formula  symmetry  case  method  result
SnSi₄C₅  I-4m2, tetragonal  sheared by +3.38% between the [110] and [001] axes  GFN1-xTB (tight binding)  hole mass (harmonic mean over directions) 0.870 m_e; energy relative to the unstrained cell 5.908 meV/atom; shear stress 4.812 GPa
CrSb₂F₁₂  P-1, triclinic  -  r2SCAN+rVV10  hole mass (harmonic mean over directions) 2.556 m_e; largest spin moment on one atom 3.698 μB